Computed values

When AuNa5Sb2 [R-3m, rhombohedral] is calculated with r2SCAN+rVV10, the minimum gold–antimony bond distance d_min is 2.62 Å, the minimum sodium–antimony bond distance d_min is 3.07 Å, the minimum sodium–gold bond distance d_min is 3.23 Å and the nearest-neighbour Na–Na distance is 3.34 Å. When C11H14N2OS [P-1] is calculated with r2SCAN+rVV10, the electron effective mass at 19° from the c axis is 9.7 mₑ, the electron effective mass in a direction tilted 11 degrees from the a axis is 14 mₑ and the electron effective mass at 11° from the normal to the ac plane is 38 mₑ. When MoNbKO6 [P3, trigonal] is calculated with DFT-r2SCAN, the mean Bader effective charge QB of K is 0.90 e, the mean Bader effective charge QB of Nb is 2.79 e, the mean Bader effective charge QB of Mo is 2.83 e and the mean Bader effective charge QB of O is -1.09 e. We ran DFT-r2SCAN on Zn4Pd3MgSr2 [P-4m2, tetragonal] and found that its ρλ along the worst axis is 17.9 ×10⁻¹⁶ Ω m². We ran DFT-r2SCAN on TiHfSbP [P-3m1, trigonal] and found that its σ_abs/V for a small spherical nanoparticle in water at λ = 400–700 nm is 12 μm²/μm³ and its σ_abs/V for a small spherical nanoparticle in water at λ = 700–1350 nm is 5.8 μm²/μm³. When AlGa6Zn [Amm2, orthorhombic] is calculated with DFT-r2SCAN, the mean Bader effective charge QB of Zn is -0.08 e, the mean Bader effective charge QB of Ga is -0.12 e and the mean Bader effective charge QB of Al is 0.82 e. We ran DFT-r2SCAN on Al3Ga4CuLa2 [P-4m2, tetragonal] and found that its La 5d projected DOS at the Fermi level (states/eV per La atom) is 0.31, its La 4f projected DOS at the Fermi level (states/eV per La atom) is 0.097, its Cu 3d projected DOS at the Fermi level (states/eV per Cu atom) is 0.062, its Ga 4s projected DOS at the Fermi level (states/eV per Ga atom) is 0.039, its Ga 4p projected DOS at the Fermi level (states/eV per Ga atom) is 0.18 and its Al 3p projected DOS at the Fermi level (states/eV per Al atom) is 0.12. We ran r2SCAN+U shifted to the HSE06 gap on Zn2CeRbBr8 [R-3, rhombohedral] and found that its refractive index perpendicular to the c axis at 589 nm is 1.76 and its refractive index n in the crystallographic c direction at λ = 589 nm is 1.78. We ran DFT-r2SCAN on RuLuB2 [Pnma, orthorhombic] and found that its optical dielectric constant (real part, 633 nm) is 7.8 and its imaginary part of the dielectric constant at a wavelength of 633 nm is 22. We ran DFT-r2SCAN on Ga3AuSr2 [P-6m2, hexagonal] and found that its formation energy from the elements is -0.6 eV atom⁻¹. When Cs2CeY2S6 [C2/m] is calculated with r2SCAN+rVV10, the minimum cerium–sulfur bond distance d_min is 2.73 Å, the minimum yttrium–sulfur bond distance d_min is 2.75 Å and the minimum cesium–sulfur bond distance d_min is 3.50 Å. When RhFeP6 [C2/m, monoclinic] is calculated with DFT-r2SCAN, the mean Fe Bader volume is 10.3 Å^3, the mean Rh Bader volume is 15.6 Å^3 and the mean P Bader volume is 16.1 Å^3.